RPBE//rev-vdW-DF2 predicts that the reaction HCOOH* → COOH* + H* on Mo(110) precovered with 7.1 F per nm² (1.12 nm² cell) (remark: the barrier may be too high, as the path starts above the reactants' lowest state; the layer rearranges into a higher form than its reference, and a lower one may exist) has an E_a,rev (from separately adsorbed products) of 0.84 eV and a transition-state destabilization relative to the clean surface, both energies referenced to the gas (positive = less stable) of 0.79 eV. RPBE//rev-vdW-DF2 gives the reaction SiI2N(C(CH3)(NCH3))(CH3)* → SiIN(C(CH3)(NCH3))(CH3)* + I* on Sc/Si-terminated ScSi(010) (axes c < a < b) (remark: the program warned about an electronic state; the saddle is mainly another motion than the bond's breaking) an activation energy (E_a) relative to the adsorbed reactant state of 0.06 eV. HSE06 on r2SCAN geometries gives 3C-SiC:As (F-43m, 1.56% of C sites, [As] = 7.6×10²⁰ cm⁻³) (non-SOC calculation, ordered array of neutral impurities, host at its undoped r2SCAN lattice constants) (remark: this method missed its lab check) an optical effective mass m*_opt from rigidly filling the undoped host's conduction band with as many electrons of 0.335 m_0 and a bare plasma frequency ω_p of the pristine host under rigid-band n-type doping to the same carrier density of 1.76 eV. B2GP-PLYP-D3(BJ)//ωB97X-D3(BJ) predicts that the gas-phase dissociation AsH2(vinyl) → AsH(vinyl) + H (remark: not checked against measurements) has a BDE(0 K) of 2.89 eV. transition-state theory on optB88-vdW//r2SCAN+rVV10 predicts that MoO2Cl2 adsorbed on a full inhibitor layer of (dimethylamino)trimethylsilane (bound by SiMe3(NMe2) + H* → SiC3H9* + C2H7N; 2.0 per nm²), less one molecule per cell, on β-Si3N4(0001) with mixed OH/NH termination (6.0 and 6.0 groups per nm², respectively) (lateral cell area: 1.50 nm²) (remark: not checked against measurements; the slab has a lower form; with estimated vibrations) has an Arrhenius activation energy of molecular desorption at 400 °C of 0.77 eV, a log10 of the molecular desorption rate constant in s⁻¹ at 250 °C of 9.5, a log10 of the molecular desorption rate constant in s⁻¹ at 400 °C of 11.2 and a log10 of the molecular desorption rate constant in s⁻¹ at 550 °C of 12.3. B2GP-PLYP-D3(BJ)//ωB97X-D3(BJ) gives the gas-phase dissociation SiMe3(StBu) → SiMe3 + StBu (remark: not checked against measurements) a BDE(0 K) of 3.81 eV. HSE06-D3(BJ)//r2SCAN+rVV10 predicts that the reaction Ga* + TMEDA(g) → Ga(TMEDA)* (TMEDA = tetramethylethylenediamine) at a top Ga atom (originally bonded to 3 F and 2 O) on fluorine-passivated β-Ga2O3(010) with 11.6 fluorine atoms per nm² (lateral cell area of 1.37 nm²) (remark: not checked against measurements; the surface is metastable, as it has a lower form) has a reaction energy of ligand uptake of -2.59 eV. HISS gives an interstitial O2 molecule in amorphous In-Ga-Zn oxide (In:Ga:Zn = 1:1:2) (at a site beside a void where it rests at charge 0 as a triplet O2 molecule, with O bonded to no metal, and O bonded to no metal) (remark: a learned potential made the glass; not checked against measurements, and a related check on crystals missed; one site in one model) a correlation energy U including structural relaxation of 0.58 eV. PBE0-D3(BJ)//ωB97X-D3(BJ) predicts that the gas-phase dissociative ionization e⁻ + EtCHO → CH3CHCHO⁺ + H + 2 e⁻ (parent molecule: propanal) has a thermochemical reaction threshold ΔE(0 K) of 12.41 eV. HSE06 ΔSCF gives the mean line of the regular Si atoms inside the amorphous SiO2 on the channel's lower face in a stack of HfO2/SiO2/Si(001) stack with Al doping in the dielectric (remark: one small model of the interface; the frozen core made Si's shifts 12% too large in test molecules; includes this model's interface dipole) a Si 2p core-level shift with respect to the mean binding energy in the silicon interior of 4.02 eV. r2SCAN+rVV10 gives a wurtzite Al0.67Sc0.33N(0001) film sandwiched between Ti-terminated TiN(111) electrodes under short-circuit conditions (8 cation planes thick, ordered alloy with zigzag chains of the rarer cation, at -1% biaxial strain, rock-salt TiN strained to fit the film, abrupt single-domain model) (remark: this method missed its lab check; the electrode is strained by up to 6.5%; includes any change in the interface's bonding) a change in electron Schottky barrier height on polarization reversal (P away from minus toward the electrode) of -1.11 eV, a change in electron Schottky barrier height on polarization reversal, scaled to a thick film (P away from minus toward the electrode) of -1.03 eV and a λ_eff of -0.040 Å. DFT (LDA) predicts that wurtzite GaN with Mg on 4.17% of the cation sites and Hf on 4.17% of the cation sites (stress-free, one quasi-random Ga44Mg2Hf2N48 cell) (remark: not checked against measurements) has a piezoelectric coupling coefficient k_t^2 of 2.5 %. DD-PBE0 + transition-state theory with r2SCAN prefactors gives amorphous indium zinc oxide (In:Zn = 1:3 in atomic ratio) with interstitial hydrogen (sample average) (remark: a learned potential made the glass; the activation energy is too high, to judge by measurements) a log10 of the defect diffusion coefficient in cm²/s for charge state +1 at 100 °C of -19.0, a log10 of the defect diffusion coefficient in cm²/s for charge state +1 at 200 °C of -15.2, a log10 of the defect diffusion coefficient in cm²/s for charge state +1 at 300 °C of -12.7 and a log10 of the defect diffusion coefficient in cm²/s for charge state +1 at 400 °C of -11.0. transition-state theory on optB88-vdW//r2SCAN+rVV10 gives the reaction Hf(NMe2)4 → HfC8H24N4(H)* (in which the surface's O-H bond parts, with what it took from the surface in brackets; Hf(NMe2)4 = tetrakis(dimethylamido)hafnium) at a full inhibitor layer of pivalic acid (bound by tBuCOOH + OH* → C5H9O2* + H2O; 3.3 per nm²) on amorphous HfO2 with 6.7 OH per nm² (1.19 nm² cell, gas at 10 Pa) (remark: not checked against measurements; an unconfirmed saddle; one patch of a glass that a learned potential made; with estimated vibrations) a base-10 logarithm of the unimolecular rate constant from the adsorbed state in s⁻¹ at 250 °C of -7.0. r2SCAN+rVV10 gives MoO2Cl2 adsorbed on a full inhibitor layer of trimethoxy(propyl)silane (bound by Si(nPr)(OMe)3 → SiC6H15O3* + ½ H2; 1.9 per nm²), less one molecule per cell, on bare Ru(0001) (1.57 nm² cell) (remark: not checked against measurements) an adsorption energy of the intact molecule, negative when bound of -3.42 eV. HSE06 ΔSCF on r2SCAN+rVV10 geometries predicts that a surface O atom (bonded to Si, and to Hf of the adsorbate; 0.4 Å below the adsorbate-free surface's top heavy atom) beside the adsorbed product of the step Hf-O-H* + SiCl4 → Hf-O-SiCl3* + HCl (earlier: HfCl4 binds at O-H and loses Cl as HCl, then H2O replaces the grafted group's Cl with OH, releasing HCl (three times)) on low-cristobalite SiO2 (101) facet terminated by single silanols at 4.9/nm² (coverage 0.61 × 10¹⁴ cm⁻²) (remark: its lab check passed, but had no case like this; the product may have lower forms) has an E_B(O 1s) (adsorbate-free surface E_vac = 0, calibrated to one experimental line) of 537.24 eV and a ΔE_B(O 1s) relative to the substrate line of -0.72 eV. DD-RSH-CAM gives rhenium replacing gallium (ReGa) in ZnInGaO4 (indium gallium zinc oxide) (space group R3m, no. 160) (remark: spin-orbit coupling matters here, and is left out; less sure for a partly filled d or f shell; the host's gap may be too wide) a (3+/4+) charge transition level above the VBM of 1.22 eV, a (3+/4+) charge transition level below the CBM of 3.24 eV, a (2+/3+) charge transition level above the VBM of 1.81 eV, a (2+/3+) charge transition level below the CBM of 2.65 eV, a (+/2+) charge transition level above the VBM of 3.28 eV and a (+/2+) charge transition level below the CBM of 1.19 eV. scalar-relativistic MP2 predicts that the N–Lu pair (neutral atoms, isolated) (state: lowest found, energy reference: free atoms) (remark: not checked against measurements) has an interaction energy at a separation of 0.2 Å of 7931.9 eV, an interaction energy at a separation of 0.25 Å of 4818.6 eV, an interaction energy at a separation of 0.35 Å of 2103.7 eV, an interaction energy at a separation of 0.4 Å of 1446.1 eV, an interaction energy at a separation of 0.45 Å of 1020.5 eV and an interaction energy at a separation of 0.5 Å of 738.9 eV. r2SCAN+rVV10 gives one Y atom on free-standing pristine monolayer 1T-PtSe2 (where it lands) (remark: this method missed its lab check) a normal distance to the central plane of the 2D layer of 1.74 Å. optB88-vdW//rev-vdW-DF2 predicts that the reaction NH* + O* → OH* + N* on Al-terminated γ-TiAl(110) (remark: not checked against measurements) has a reaction energy relative to isolated adsorbed species, without coadsorbate interactions of 0.65 eV. DFT-r2SCAN predicts that half-Heusler MgPtSb (remark: not checked against measurements) has a Sb p-orbital share of the PDOS at E_F of 53 %. DFT-r2SCAN gives h-BN-like bulk ZnO (layers kept flat) with 50 cat.% Mg filling consecutive basal planes one at a time (fully relaxed Zn24Mg24O48 supercell) (remark: not checked against measurements) an energy above the wurtzite phase of 13.1 meV per formula unit. LAK + Boltzmann transport with a constant mean free path predicts that orthorhombic NiSiTi (r²SCAN geometry, b < a < c setting) (remark: the same calculation in r2SCAN missed its lab check) has a low-field ordinary Hall constant at 295 K for a field applied along the a direction (positive if hole-like) of -143 ×10⁻¹⁰ m³/C, a normal Hall coefficient at 295 K (low field along b, negative for n-type conduction) of 51.1 ×10⁻¹⁰ m³/C, a low-field ordinary Hall coeff. (295 K, B ∥ c, n-type negative) of 38.3 ×10⁻¹⁰ m³/C and a direction-averaged ordinary low-field Hall coefficient R_H at 295 K (negative for electrons) of -17.9 ×10⁻¹⁰ m³/C. LAK on r2SCAN geometries predicts that 4H-SiC (P63mc) with P on 2.78% of the C sites (1.3×10²¹ cm⁻³) (periodic array of neutral dopants, site beside 4 Si (hexagonal), at the undoped r2SCAN lattice, site symmetry 3m, no spin-orbit coupling) (remark: not checked against measurements; another form is close in energy, and other methods may prefer it) has an E_F − E_C (rigid-band approximation, undoped host at the same electron concentration) of 0.370 eV and a N(E_F) of the undoped host with rigid bands filled to the same electron concentration of 7.9e+21 per eV per cm³. r2SCAN+rVV10 gives WF6 on fluorinated wurtzite ZnO(10-10) with 11.9 F/nm² (molecular adsorption, coverage 0.75 nm⁻²) (remark: the surface is metastable, as it has a lower form; at best metastable, as a reacted form is lower in r2SCAN+rVV10; a bond of the surface opens) an adsorbate charge state from Bader charge analysis (net charge, electron gain negative) of -0.40 e and an adsorption-induced change in vacuum level, ΔE_vac of 0.07 eV. DFT-HSE06 gives GePdZr (space group Pnma, no. 62) (r²SCAN geometry, b < a < c setting) (remark: its Fermi surface is small, so slight doping could change this greatly) a product of bulk resistivity and electron mean free path for current along a, with constant mean free path of 250 ×10⁻¹⁶ Ω m², a ρ₀λ product along b (constant mean free path approximation) of 136 ×10⁻¹⁶ Ω m², a ρλ along the c axis at constant λ of 284 ×10⁻¹⁶ Ω m² and a ρ×λ figure of merit (constant mean free path, from the isotropic average of the conductivity tensor) of 201 ×10⁻¹⁶ Ω m². DFT-r2SCAN gives Fe on Cd's site at the intrinsic stacking fault on (111) in CdTe (space group F-43m) (charge +1) (remark: not checked against measurements) a dopant segregation energy at the site closest to the fault plane, taken from the side of the polar fault with the lower dopant energy, negative values meaning segregation is favored of 0.008 eV and a dopant segregation energy at the most favorable site near the fault, taken from the side of the polar fault with the lower dopant energy, negative values meaning segregation is favored of 0.005 eV. r2SCAN-D4//ωB97X-D3(BJ) gives the gas-phase oxidative addition RhCl(PF3)2 + CH3OH → RhH(CH3O)Cl(PF3)2 (remark: the same calculation in ωB97M-V missed its lab check on activation energies) a 298 K activation enthalpy for the singlet channel measured from the separated-reactant asymptote of 35.1 kJ mol⁻¹. DFT-HSE06 predicts that Mg-Zr co-doped wurtzite GaN with 4.17% Mg and 4.17% Zr on the cation sites (single-domain, fully relaxed Ga44Mg2Zr2N48 supercell, one special quasi-random structure) (remark: not checked against measurements) has an elastic constant C11 of 344 GPa, an elastic constant C12 of 133 GPa, an elastic constant C13 of 103 GPa, an elastic constant C33 of 360 GPa and an elastic constant C44 of 94 GPa. DFT-r2SCAN predicts that a free-standing 1.17 nm thick (010) film of NiSi (nickel monosilicide) (space group Pnma, no. 62) (7 layers of atoms, upper face decorated with ordered nitrogen adatoms at an areal density of 3.5 nm⁻²) has an optimized spacing between layers 1 and 2, counted from the top surface of 1.629 Å, an optimized spacing between layers 2 and 3, counted from the top surface of 1.664 Å and an optimized spacing between layers 3 and 4, counted from the top surface of 1.661 Å. r2SCAN+rVV10 gives lanthanum-doped TiO2 anatase with interstitial hydrogen (1 La in place of Ti and 1 H_int in 16 formula units) (lowest-energy configuration found, zero stress, space group Pm) (remark: not checked against measurements) a length of the shortest cell axis of 3.777 Å, an intermediate unit-cell dimension of 3.787 Å, a largest of the lattice constants a, b and c of 10.007 Å, a unit-cell volume per formula unit (V/Z) of 35.79 Å³ and a max. displacement from ideal site of 0.76 Å. DFT-r2SCAN predicts that the (31-41) twin boundary in hexagonal close-packed zirconium (remark: a lower structure may exist; may depend on the cell's size) has a nearest-neighbor Zr-Zr distance (shortest) of 2.73 Å.